Simulation summary

compound & space group & case & measured & functional & remark & result \\
\hline
zinc-blende GaSb & F-43m & interstitial Ta & - & DD-RSH-CAM & an unsure finite-size correction; a lower state may be missing; spin-orbit coupling matters here, and is left out; less sure for a partly filled d or f shell; a charge may not be stable; this method missed its lab check & (+/0) charge transition level above the VBM 0.76 eV; (+/0) charge transition level below the CBM 0.26 eV; (0/-) charge transition level above the VBM 0.96 eV; (0/-) charge transition level below the CBM 0.05 eV \\
t-Te & - & point defect Cl$_{Te}$ & - & DD-RSH-CAM & an unsure finite-size correction; spin-orbit coupling matters here, and is left out; a charge may not be stable; this method missed its lab check & (+/0) charge transition level above the VBM 0.28 eV; (+/0) charge transition level below the CBM 0.16 eV; (0/-) charge transition level above the VBM 0.31 eV; (0/-) charge transition level below the CBM 0.13 eV \\
zinc-blende GaP & No. 216 & point defect O$_{P}$, lowest-energy configuration for each charge state & GaP (F-43m): defect level above the valence band = 1.452 eV (for O, deep donor, 0/+ transition, O on P site) & DFT-r2SCAN & not checked against measurements & (+/0) charge transition level above the VBM 1.04 eV; ∂(ε(+1/0) − E$_{VBM}$)/∂P -14 meV/GPa; pressure coefficient of the depth of the (+1/0) charge transition level below the conduction band edge -5 meV/GPa \\
3C-SiC & No. 216 & vanadium at the carbon position & - & G0W0@r²SCAN + r²SCAN relaxation energies & less sure for a partly filled d or f shell; an unsure finite-size correction; not converged with the cell's size; not checked against measurements & (3+/2+) charge transition level above the VBM 0.82 eV \\
HfZrO$_{4}$ & No. 2 & point defect Cr$_{Hf}$, chemically ordered alloy & - & DFT-HSE06 & less sure for a partly filled d or f shell; the host's gap may be too narrow; this method missed its lab check & (2+/+) charge transition level above the VBM 0.40 eV; (2+/+) charge transition level below the CBM 5.05 eV; (+/0) charge transition level above the VBM 0.86 eV; (+/0) charge transition level below the CBM 4.59 eV; (0/-) charge transition level above the VBM 1.52 eV; (0/-) charge transition level below the CBM 3.93 eV \\
Sr_i in a-SiN:H ([H] = 20 at.%) & - & averaged over the lowest-energy site in each cell & - & r²SCAN+rVV10 on r²SCAN geometries & not checked against measurements; the glass is a bond-switching model; the guest binds to a flaw of the glass in some cells; a charge between them is left out, as it didn't stay on the guest & (2+/0) charge transition level above the VBM 1.69 eV \\
a vacancy of Sn in free-standing monolayer 1T-SnSe2 & - & - & - & rev-vdW-DF2 & a carrier spreads over the cell; the same atoms are lower as another defect; such values missed their lab check & (2+/+) charge transition level above the VBM -0.11 eV; (2+/+) charge transition level below the CBM 0.82 eV; absolute (+2/+1) transition level (vacuum level = 0) -6.29 eV; (+/0) charge transition level above the VBM 0.38 eV; (+/0) charge transition level below the CBM 0.33 eV; absolute (+1/0) transition level (vacuum level = 0) -5.79 eV \\
W-substitutional In in freestanding ML 2H-WS$_{2}$ & - & - & - & rev-vdW-DF2 & such values missed their lab check & (+/0) charge transition level above the VBM 0.05 eV; (+/0) charge transition level below the CBM 1.82 eV; absolute (+1/0) transition level (vacuum level = 0) -5.88 eV; (0/-) charge transition level above the VBM 1.08 eV; (0/-) charge transition level below the CBM 0.78 eV; absolute (0/-1) transition level (vacuum level = 0) -4.85 eV \\
HfO2 & Pca21 & interstitial Ru & - & r²SCAN with HSE06 band edges & a lower state may be missing; less sure for a partly filled d or f shell; an unsure finite-size correction; the carriers may be the host's own; a charge may not be stable; the host's gap may be too narrow & (5+/4+) charge transition level above the VBM 0.56 eV; (5+/4+) charge transition level below the CBM 5.53 eV \\
diamond cubic Si & - & point defect Nb$_{Si}$, lowest-energy configuration for each charge state & Si (Fd-3m): defect level below the conduction band = 0.62 eV (for Nb, donor, Nb implanted, junction space-charge techniques) & DD-r²SCAN & - & (+/0) charge transition level above the VBM 0.34 eV; ∂(ε(+1/0) − E$_{VBM}$)/∂P 59 meV/GPa; pressure coefficient of the depth of the (+1/0) charge transition level below the conduction band edge -76 meV/GPa \\
vanadium on Hf's site beside a vacancy of S in free-standing monolayer 1T-HfS2 & - & - & - & DFT-HSE06 & such values missed their lab check & (2+/+) charge transition level above the VBM 0.22 eV; (2+/+) charge transition level below the CBM 1.96 eV; absolute (+2/+1) transition level (vacuum level = 0) -6.83 eV; (+/0) charge transition level above the VBM 1.27 eV; (+/0) charge transition level below the CBM 0.91 eV; absolute (+1/0) transition level (vacuum level = 0) -5.79 eV \\
tetragonal BaTiO$_{3}$ & - & point defect La$_{Ti}$ & - & r²SCAN with HSE06 band edges + a polaron self-interaction correction & the perfect host is probably unstable at 0 K; less sure for a partly filled d or f shell; the host's gap is unsure; this method missed its lab check & (0/-) charge transition level above the VBM 0.41 eV; (0/-) charge transition level below the CBM 2.90 eV \\
cubic Y2O3 & Ia-3 & interstitial W & - & r²SCAN with HSE06 band edges & a lower state may be missing; spin-orbit coupling matters here, and is left out; less sure for a partly filled d or f shell; an unsure finite-size correction; the host's gap may be too narrow & (6+/5+) charge transition level above the VBM 1.50 eV; (6+/5+) charge transition level below the CBM 4.15 eV \\
β-Si$_{3}$N$_{4}$ & - & Mg$_{Si}$–O$_{N}$ center, lowest-energy configuration for each charge state & - & DFT-HSE06 & its two charges lie on unlike sites or axes; not checked against measurements & (0/-) charge transition level above the VBM 0.54 eV; ∂(ε(0/-1) − E$_{VBM}$)/∂P -3 meV/GPa; pressure coefficient of the depth of the (0/-1) charge transition level below the conduction band edge 16 meV/GPa \\
monoclinic ZrO$_{2}$ & No. 14 & vanadium at the zirconium position & - & r²SCAN with HSE06 band edges & less sure for a partly filled d or f shell; the host's gap may be too narrow; this method missed its lab check & (+/0) charge transition level above the VBM 2.13 eV; (+/0) charge transition level below the CBM 3.07 eV; (0/-) charge transition level above the VBM 2.75 eV; (0/-) charge transition level below the CBM 2.45 eV; (-/2-) charge transition level above the VBM 4.50 eV; (-/2-) charge transition level below the CBM 0.70 eV \\
wurtzite GaN & - & point defect Sr$_{Ga}$, overall spin moment 1 μB when the defect charge is 0, 0 μB when it is -1 & - & DFT-HSE06 & - & (0/-) charge transition level above the VBM 0.76 eV; (0/-) charge transition level below the CBM 2.46 eV \\
sapphire (Al$_{2}$O$_{3}$) & - & point defect Pb$_{Al}$ & - & G0W0@r²SCAN + r²SCAN relaxation energies & spin-orbit coupling matters here, and is left out; the host's gap may be too narrow; not converged with the cell's size; not checked against measurements & (+/0) charge transition level above the VBM 4.71 eV; (0/-) charge transition level above the VBM 4.90 eV \\
rhombohedral YOF & No. 166 & point defect Na$_{Y}$ & - & DD-RSH-CAM & the host's gap may be too wide & (0/2-) charge transition level above the VBM 3.12 eV; (0/2-) charge transition level below the CBM 5.40 eV \\
zinc-blende AlP & - & point defect Fe$_{Al}$ & - & DD-RSH-CAM & less sure for a partly filled d or f shell; this method missed its lab check & (0/-) charge transition level above the VBM 1.35 eV; (0/-) charge transition level below the CBM 1.14 eV \\
O-doped puckered SnS monolayer, O on the S sublattice, free-standing & - & - & - & r²SCAN+rVV10 & the same atoms are lower as another defect; one charge is never the lowest in HSE06 (negative U); such values missed their lab check & (-/2-) charge transition level above the VBM 1.99 eV; (-/2-) charge transition level below the CBM -0.12 eV; absolute (-1/-2) transition level (vacuum level = 0) -2.96 eV \\
InAl$_{7}$N$_{8}$ & No. 8 & point defect Fe$_{In}$, chemically ordered alloy & - & DD-RSH-CAM & less sure for a partly filled d or f shell; this method missed its lab check & (+/0) charge transition level above the VBM 0.45 eV; (+/0) charge transition level below the CBM 4.78 eV; (0/-) charge transition level above the VBM 4.13 eV; (0/-) charge transition level below the CBM 1.10 eV \\
monoclinic Ga$_{2}$O$_{3}$ & - & point defect O$_{i}$, lowest-energy configuration for each charge state & - & DFT-r2SCAN & not checked against measurements & (+/0) charge transition level above the VBM 0.64 eV; ∂(ε(+1/0) − E$_{VBM}$)/∂P -1 meV/GPa; pressure coefficient of the depth of the (+1/0) charge transition level below the conduction band edge 46 meV/GPa \\
Cl substituting for Zr in an isolated β-ZrNCl monolayer & - & - & - & rev-vdW-DF2 & the same atoms are lower as another defect; such values missed their lab check & (-/2-) charge transition level above the VBM 2.20 eV; (-/2-) charge transition level below the CBM -0.29 eV; absolute (-1/-2) transition level (vacuum level = 0) -4.68 eV \\
hexagonal BN & - & point defect Ir$_{B}$ & - & G0W0@r²SCAN + r²SCAN+rVV10 relaxation energies & spin-orbit coupling matters here, and is left out; less sure for a partly filled d or f shell; the host's gap may be too narrow; not converged with the cell's size; not checked against measurements & (+/0) charge transition level above the VBM 1.87 eV; (0/-) charge transition level above the VBM 4.07 eV \\